Formula; Symmetry; System; Theory; Remark; Result
Na4Fe2ZnCdAs4; I-42m; -; DFT (PBE); "not the ground state; doubtful: it includes the strain energy of another functional's geometry"; enthalpy of mixing ΔH_mix from the P-4m2 end members Na2FeZnAs2 and Na2FeCdAs2 1.215 meV per atom
Ni2MnGa(100) slab; I4/mmm; 3.7 Å thick; vdW-DF-C09; -; net spin moment 1.1 μB/atom
HfSSe; P3m1; two-dimensional structure, layer count 1; PBE0@PBE; -; ionization energy 6.5 eV
WMo2S6; Cm; sheet, 1 layer; HSE06@PBE; -; calculated min. direct gap 2.385 eV
Mg2SSe; P-4m2; point defect As_{Se}, 1 out of 8; BLYP+D3(BJ); -; "total spin moment ms of the cell 1 Bohr magnetons; highest spin magnetic moment among all atomic sites 0.550 Bohr magnetons"
Al12SbP3As8; Cm; -; DFT (PBE); doubtful; electron band mass 0.33 mₑ
MoSiC2(11-20) slab; R3m; 4.7 Å thick; DFT (PBE); -; E_vac − EF 4.6 eV
WMoN2; Cm; -; DFT (PBE); -; electronic density of states near the Fermi level (within about 0.4 eV) 0.457 states/eV per atom
SnGe3SeSTe2; Pm; -; DFT (PBE); -; "shear modulus (VRH average) 16.24 GPa; polycrystalline Young's modulus (Hill) 40.15 GPa; max. Γ phonon freq. (computed cell) 272.0 cm^-1; enthalpy of mixing ΔH_mix from the Pm end members SnGe3Se2Te2 and SnGe3S2Te2 1.149 meV per atom; Poisson's ratio (Hill) 0.236; longitudinal sound velocity vl (polycrystalline) 2.936 km/s"
KBiO3; R-3c; -; MACE-MPA-0 (machine-learned potential); -; E_f -1.2 eV per atom
InGaAlAs3; P1; point defect Ge_{Al} (site 1 of 2), 1 out of 4; DFT (PBE); -; "lattice parameter a 4.194 Å; lattice constant b 7.248 Å; c lattice constant 11.04 Å; average nearest-neighbor distance at the 4-coordinate dopant site 2.560 Å; change in average atomic volume 1.471 %"
Ni3Fe(100) slab; Pmmn; 4.0 Å thick; PW91; -; "electronic density of states near the Fermi level (within about 0.2 eV) 1.223 states/eV per atom; spin polarization P close to the Fermi level -70.48 %; highest spin magnetic moment among all atomic sites 2.915 Bohr magnetons"
ScPb2BiO6; Amm2; -; r2SCAN meta-GGA; -; cell volume per atom 15 A^3/atom
Ba3Au2; R-3; neutral point defect C_{i}, 30-atom supercell, Ba-rich conditions; DFT (PBEsol); -; E_f 1.9 eV
fergusonite YNbO4(110) slab; C2/c; 4.8 Å thick; DFT (PBE); -; "mean nearest-neighbour distance 1.935 Å; film thickness (nucleus to nucleus) 4.108 Å; minimum atomic pair distance r_min 1.827 Å"
Li3OCl; Pm-3m; Te substituting for Cl, 1 in 8; DFT (PBEsol); -; "lattice parameter a 3.880 Å; average nearest-neighbor distance at the 12-coordinate dopant site 2.784 Å; change in average atomic volume 3.089 %"
GaVC2; P3m1; point defect Hg_{Ga} (4-fold site), 1 out of 8; r2SCAN meta-GGA; -; energy of substitution 2.7 eV
Mn2Fe3(001) slab; C2/m; 13.3 Å thick; DFT (PBEsol); -; net spin moment 1.9 μB/atom
PtNiSi2; P4mm; -; revPBE; -; electronic density of states near the Fermi level (within about 0.2 eV) 0.255 states/eV per atom
SnGe7Se5Te3; Pm; -; HSE06@PBE; -; calculated bandgap 0.8 eV
FeNiB(010) slab; Ima2; 5.0 Å thick; DFT (PBEsol); -; "electronic density of states near the Fermi level (within about 0.2 eV) 0.855 states/eV per atom; spin polarization P close to the Fermi level -60.22 %; highest spin magnetic moment among all atomic sites 2.492 Bohr magnetons"
HfMoSi(001) slab; Pnma; 16.3 Å thick; DFT (PBEsol); -; surface energy 2.7 J m-2
CoFe; Cmmm; (010) surface, 8.0 Å film; EAM (force field); -; surface energy 1.8 J m-2
Hf4TiC2N3; Cm; neutral point defect V_{N} (site 1 of 3), 30-atom host supercell; r2SCAN meta-GGA; -; electronic density of states near the Fermi level (within about 0.4 eV) 0.248 states/eV per atom
Sb4Se3Te3(010) slab; C2/m; 8.3 Å thick; DFT-LDA; doubtful: it includes the strain energy of another functional's geometry; surface energy 0.5 J m-2
YAlInN3; P3m1; -; DFT (PBEsol); -; "lattice parameter a 3.232 Å; c lattice constant 7.783 Å; ρ 6.431 g/cm³; mean nearest-neighbour distance 2.235 Å; minimum atomic pair distance r_min 2.150 Å"
Mg2Zn2S3Se(11-20) slab; P3m1; 7.9 Å thick; DFT (PBEsol); -; calculated min. direct gap 2.677 eV
ScInN2; P-6m2; neutral point defect In_{i}, 32-atom host supercell; DFT (PBEsol); -; largest displacement magnitude among host-lattice atoms 0.469 Å
Ga3PAsSb; P3m1; point defect Sn_{Sb}, 1 out of 4; DFT (PBEsol); doubtful: the moment doesn't fit the electron count, so bands are partly filled on this k-mesh; calculated energy separation between the highest filled and lowest empty states 0.000 eV
TiSiC2; P3m1; -; HSE03; -; calculated min. direct gap 1.542 eV
MgZrRuIn(110) slab; P4mm; 4.6 Å thick; DFT (PBEsol); -; "mean nearest-neighbour distance 2.677 Å; film thickness (nucleus to nucleus) 2.555 Å; minimum atomic pair distance r_min 2.452 Å"
FeCoPtNi; Pm; -; DFT (PBEsol); -; E_f -0.1 eV per atom